Simulation summary

| Formula | Functional | Remark | Result |
|---|---|---|---|
| In_1 on Mo(100) | transition-state theory on r²SCAN+rVV10 with PBEsol's prefactor | this method missed its lab check on barriers; the slab's magnetism may be an artefact; the prefactor is assumed, and may be tenfold off | adatom-surface atom exchange rate per path at 25 °C 7.3e-11 s⁻¹; adatom-surface atom exchange rate per path at 100 °C 2.6e-06 s⁻¹; adatom-surface atom exchange rate per path at 250 °C 0.42 s⁻¹; adatom-surface atom exchange rate per path at 400 °C 320 s⁻¹ |
| single Ta atom adsorbed on the Cu(100) surface at a biaxial tensile strain of 1.5% | transition-state theory on RPBE with r²SCAN+rVV10's prefactor | not checked against measurements; functionals disagree on its spin; the prefactor is assumed, and may be tenfold off | adatom-surface atom exchange rate per path at 25 °C 1.7e+08 s⁻¹; adatom-surface atom exchange rate per path at 100 °C 1.2e+09 s⁻¹; adatom-surface atom exchange rate per path at 250 °C 1e+10 s⁻¹; adatom-surface atom exchange rate per path at 400 °C 3.4e+10 s⁻¹ |
| isolated W adatom on Al(111) whose top layer contains Mn at a fraction of 1/4 | transition-state theory on PBEsol | not checked against measurements; the adatom is metastable, as it's lower once it enters or rearranges the surface; the adatom is partly embedded, or the surface buckles under it; the added element's arrangement is assumed; the prefactor is assumed, and may be tenfold off | adatom-surface atom exchange rate per path at 25 °C 1.9e+09 s⁻¹; adatom-surface atom exchange rate per path at 100 °C 1.2e+10 s⁻¹; adatom-surface atom exchange rate per path at 250 °C 1.1e+11 s⁻¹; adatom-surface atom exchange rate per path at 400 °C 3.9e+11 s⁻¹ |
| a single Co adatom on one layer of pseudomorphic Cu on Ru(0001) | transition-state theory on PBEsol with r²SCAN+rVV10's prefactor | not checked against measurements; the adatom is metastable, as it's lower once it enters or rearranges the surface; functionals disagree on its spin; the added element's arrangement is assumed; the prefactor is assumed, and may be tenfold off | adatom-surface atom exchange rate per path at 25 °C 3.7e+10 s⁻¹; adatom-surface atom exchange rate per path at 100 °C 8.6e+10 s⁻¹ |
| one adsorbed Al atom on a (111)-oriented Ag substrate compressed by 3% along both in-plane directions | transition-state theory on r²SCAN+rVV10 | not checked against measurements; the prefactor is assumed, and may be tenfold off | adatom-surface atom exchange rate per path at 25 °C 40 s⁻¹; adatom-surface atom exchange rate per path at 100 °C 5900 s⁻¹; adatom-surface atom exchange rate per path at 250 °C 1.7e+06 s⁻¹; adatom-surface atom exchange rate per path at 400 °C 4.1e+07 s⁻¹ |
| V monomer on Au(100) | transition-state theory on RPBE with r²SCAN+rVV10's prefactor | the same calculation in r2SCAN+rVV10 missed its lab check on barriers; the prefactor is assumed, and may be tenfold off; only a scale, as the barrier is under 3 kT | adatom-surface atom exchange rate per path at 100 °C 3.4e+11 s⁻¹; adatom-surface atom exchange rate per path at 250 °C 7.5e+11 s⁻¹; adatom-surface atom exchange rate per path at 400 °C 1.2e+12 s⁻¹ |
| Zr_1 on Ir(100) | transition-state theory on RPBE with r²SCAN+rVV10's prefactor | the same calculation in r2SCAN+rVV10 missed its lab check on barriers; the prefactor is assumed, and may be tenfold off | adatom-surface atom exchange rate per path at 25 °C 3.1e-13 s⁻¹; adatom-surface atom exchange rate per path at 100 °C 3.2e-08 s⁻¹; adatom-surface atom exchange rate per path at 250 °C 0.016 s⁻¹; adatom-surface atom exchange rate per path at 400 °C 24 s⁻¹ |